Calculated properties

| Formula | Symmetry | System | Method | Remark | Result |
|---|---|---|---|---|---|
| HfZrO₄ | P1̄, triclinic | Zr-site Mn, ordered phase of the alloy | r2SCAN | - | number of unpaired electrons (q = +1) 2; number of unpaired electrons (q = 0) 3; number of unpaired electrons (q = -1) 4; number of unpaired electrons (q = -2) 5; Mn site-projected magnetic moment inside the PAW augmentation sphere, defect charge +1 2.89 Bohr magnetons; Mn site-projected magnetic moment inside the PAW augmentation sphere, defect charge 0 2.95 Bohr magnetons |
| Ga₇AlAs₈ | F4̄3m, cubic | interstitial Pt atom, ordered phase of the alloy | r2SCAN | the spin is unsure; a lower state may be missing | number of unpaired electrons (q = +1) 1; number of unpaired electrons (q = 0) 0.0; Pt site-projected magnetic moment inside the PAW augmentation sphere, defect charge +1 0.15 Bohr magnetons |
| ferroelectric LiNbO3 | R3c | vanadium (V, which isn't a vacancy) on Nb's site | r2SCAN | - | number of unpaired electrons (q = -3) 3; V site-projected magnetic moment inside the PAW augmentation sphere, defect charge +3 -0.04 Bohr magnetons; V site-projected magnetic moment inside the PAW augmentation sphere, defect charge -1 0.93 Bohr magnetons; V site-projected magnetic moment inside the PAW augmentation sphere, defect charge -2 1.69 Bohr magnetons; V site-projected magnetic moment inside the PAW augmentation sphere, defect charge -3 2.05 Bohr magnetons |
| cubic ZnS | - | interstitial Mg atom | r2SCAN | a lower state may be missing | number of unpaired electrons (q = +2) 0.0; number of unpaired electrons (q = +1) 1 |
| orthorhombic Ta₃N₅ | - | Ta-site Pd, Wyckoff 4c, CN = 6 (N), d_avg = 2.08 Å | r2SCAN | a lower state may be missing; the spin is unsure | number of unpaired electrons (q = -1) 0.0; number of unpaired electrons (q = -2) 1; number of unpaired electrons (q = -3) 0.0; number of unpaired electrons (q = -5) 0.0; Pd site-projected magnetic moment inside the PAW augmentation sphere, defect charge -2 0.47 Bohr magnetons |
| rhombohedral Bi₂Te₃ | R3̄m, rhombohedral | Bi-site W | r2SCAN+rVV10 | the spin is unsure | number of unpaired electrons (q = +3) 0.0; number of unpaired electrons (q = +2) 1; number of unpaired electrons (q = +1) 2; number of unpaired electrons (q = 0) 3; W site-projected magnetic moment inside the PAW augmentation sphere, defect charge +2 1.25 Bohr magnetons; W site-projected magnetic moment inside the PAW augmentation sphere, defect charge +1 1.88 Bohr magnetons |
| ScAl₇N₈ | Cm, monoclinic | N-site B, atomically ordered alloy, substitution at the 2a Wyckoff site, 4 neighbouring Al atoms, average site–Al distance 1.94 Å | r2SCAN | the spin is unsure | number of unpaired electrons (q = +6) 0.0; number of unpaired electrons (q = +5) 1 |
| normal spinel MgAl₂O₄ | - | interstitial Si atom | r2SCAN | the spin is unsure; a lower state may be missing | number of unpaired electrons (q = +2) 0.0; number of unpaired electrons (q = 0) 2; number of unpaired electrons (q = -1) 1; number of unpaired electrons (q = -2) 0.0; Si site-projected magnetic moment inside the PAW augmentation sphere, defect charge 0 0.51 Bohr magnetons; Si site-projected magnetic moment inside the PAW augmentation sphere, defect charge -1 0.22 Bohr magnetons |
| Ge4Se3S | P-1 | interstitial W, an ordered alloy | r2SCAN+rVV10 | the spin is unsure; a lower state may be missing | number of unpaired electrons (q = +4) 2; number of unpaired electrons (q = +3) 3; number of unpaired electrons (q = +2) 2; number of unpaired electrons (q = +1) 1; number of unpaired electrons (q = -2) 0.0; number of unpaired electrons (q = -3) 1 |
| InAlP2 | P-4m2 | As on Al's site | r2SCAN | - | number of unpaired electrons (q = +2) 0.0; number of unpaired electrons (q = +1) 1; number of unpaired electrons (q = 0) 0.0; number of unpaired electrons (q = -1) 1; As site-projected magnetic moment inside the PAW augmentation sphere, defect charge +1 0.08 Bohr magnetons; As site-projected magnetic moment inside the PAW augmentation sphere, defect charge -1 0.16 Bohr magnetons |
| zircon-type HfSiO₄ | - | interstitial Fe atom | r2SCAN | a lower state may be missing | number of unpaired electrons (q = +2) 4; number of unpaired electrons (q = +1) 3; number of unpaired electrons (q = 0) 2; number of unpaired electrons (q = -1) 1; number of unpaired electrons (q = -2) 0.0; Fe site-projected magnetic moment inside the PAW augmentation sphere, defect charge +2 3.55 Bohr magnetons |
| MgZnO₂ | Pmc2₁, orthorhombic | Mg-site Ir, ordered phase of the alloy | r2SCAN | the spin is unsure | number of unpaired electrons (q = +3) 0.0; number of unpaired electrons (q = +2) 1; number of unpaired electrons (q = +1) 2; number of unpaired electrons (q = 0) 3; Ir site-projected magnetic moment inside the PAW augmentation sphere, defect charge +2 0.61 Bohr magnetons; Ir site-projected magnetic moment inside the PAW augmentation sphere, defect charge +1 1.33 Bohr magnetons |
| MgZn₇Se₈ | F4̄3m, cubic | Mg-site Sb, ordered phase of the alloy | r2SCAN | - | number of unpaired electrons (q = +2) 1; number of unpaired electrons (q = +1) 0.0; number of unpaired electrons (q = 0) 1; Sb site-projected magnetic moment inside the PAW augmentation sphere, defect charge +2 0.10 Bohr magnetons; Sb site-projected magnetic moment inside the PAW augmentation sphere, defect charge 0 0.31 Bohr magnetons |
| rhombohedral LaAlO3 | R-3c | Ga on La's site | r2SCAN | - | number of unpaired electrons (q = +2) 0.0; number of unpaired electrons (q = +1) 1; number of unpaired electrons (q = 0) 0.0; number of unpaired electrons (q = -2) 0.0 |
| argutite (GeO₂) | - | Ge-site Rh | r2SCAN | the spin is unsure | number of unpaired electrons (q = +1) 2; number of unpaired electrons (q = 0) 1; number of unpaired electrons (q = -1) 0.0; Rh site-projected magnetic moment inside the PAW augmentation sphere, defect charge +1 1.02 Bohr magnetons; Rh site-projected magnetic moment inside the PAW augmentation sphere, defect charge 0 0.64 Bohr magnetons |
| B-Nb₂O₅ | - | Nb-site La | r2SCAN | - | number of unpaired electrons (q = +2) 0.0; number of unpaired electrons (q = +1) 1; number of unpaired electrons (q = 0) 0.0; number of unpaired electrons (q = -2) 0.0; La site-projected magnetic moment inside the PAW augmentation sphere, defect charge +1 0.00 Bohr magnetons |